Calculations on In₃Y₃Zn₂ (P6̄2m) with SevenNet-l3i5 (machine-learned potential) yield a formation energy per atom of -0.47 eV per atom.
With r2SCAN+rVV10, we obtain for Sn2H2Cl4 (P21/c) a formation energy per atom of -0.68 eV per atom.
With r2SCAN+SOC, we obtain for TiTa2Al2 (P4/mbm) a formation energy per atom of -0.25 eV per atom.
With r2SCAN, we obtain for Ag₄Ge₃Sr (P4/mmm) a formation energy per atom of -0.14 eV per atom.
With PBEsol, we obtain for GaPt₆Ta (Cmmm) a formation energy per atom of -0.60 eV per atom.
Calculations on CoFe₃ (Cmmm) with PBEsol yield a formation energy per atom of 0.01 eV per atom.
Calculations on CrNiPPt₄ (P4/mmm) with r2SCAN yield a formation energy per atom of -0.37 eV per atom.
With PBEsol, we obtain for BaO₆PPd (P312) a formation energy per atom of -1.70 eV per atom.
Calculations on BEu₂Si₃Tb₃ (P6₃/mcm) with PBE+U yield a formation energy per atom of -0.34 eV per atom.
With rev-vdW-DF2, we obtain for CaAg2C2O6 (P-3) a formation energy per atom of -1.51 eV per atom.
Calculations on CdPb₂SnTe₄ (C2/m) with SOGGA (remark: doubtful: it includes the strain energy of another functional's geometry) yield a formation energy per atom of -0.30 eV per atom.
With HSE06, we obtain for In₂Pd₆SbSn (P6̄m2) (remark: doubtful: it includes the strain energy of another functional's geometry) a formation energy per atom of -0.59 eV per atom.